Computed values

At the r2SCAN ΔSCF level, a nearest-neighbor C_O–C_O pair in m-hafnium oxide (charge 0, on the O site with 4 Hf at 2.14 to 2.25 Å and the O site with 3 Hf at 2.04 to 2.14 Å, atom: C with 1 C at 1.39 Å and 4 Hf at 2.14 to 2.49 Å, part of the defect) (remark: such values missed their lab check) shows a ΔE_B(C 1s) relative to C_i (q = +4) of -9.36 eV, a C 1s initial-state CLS vs. C_i (q = +4) of -8.11 eV and a final-state screening term in ΔE_B(C 1s) relative to C_i(q = +4) of -1.25 eV.